Computed values

DFT (LDA) run on ordered In0.5Al0.5N [#160] finished: calculated smallest direct gap = 0.751 eV [experimental value: In0.5Al0.5N (alloy, wurtzite, P63mc): optical gap 2.56 eV (film, sputtered on sapphire, degenerate n-type 10^20-10^21 cm-3, Burstein-Moss shifted)]